Calculated properties

We ran HSE06-D3(BJ)//r2SCAN+rVV10 on the etch step (*Si)SiCl3 + HCl(g) → *SiH + SiCl4(g) (HCl breaking the last Si-Si back bond; once the site has reacted with 2 HCl) on Si(100)-(2×1), with one H on each dimer atom (1.18 nm² cell) (remark: not checked against measurements; includes a rearrangement after desorption; other bonds change too) and found that its E_des(product) is -1.16 eV.